- tetragonal Co3Si (space group I4/mmm): DFT-r2SCAN mean density of states in a window of roughly ±0.2 eV centred on E_F 1.066 states/eV per atom, mean carrier speed at the Fermi energy 2.398 10⁵ m/s, electron spin polarization in an energy window around E_F -69.27 %, largest single-site spin moment (m_max) 1.596 Bohr magnetons